When HfO2: polar orthorhombic HfO2 with 2 H added, in charge state +2, structure 1676e0 is calculated with r²SCAN, the energy relative to the starting structure is -0.40 eV.

When Si: silicon with 2 B and 1 Pt added, and 1 Si removed, in charge state −2, structure b00e8d is calculated with r²SCAN, the energy relative to the starting structure is -1.27 eV.

We ran PBEsol on AlN: AlN with 1 Ge, 1 O and 1 H added, and 1 Al and 2 N removed, structure 623bf2 and found that its energy relative to the starting structure is -2.68 eV.

We ran r²SCAN on SiO2: α-quartz with 1 N added and 2 O removed, in charge state +1, structure b55d70 and found that its energy relative to the starting structure is -0.29 eV.

We ran PBEsol on SiC: 4H-SiC with 2 C and 3 O added, in charge state −1, structure da185c and found that its energy relative to the starting structure is -3.40 eV.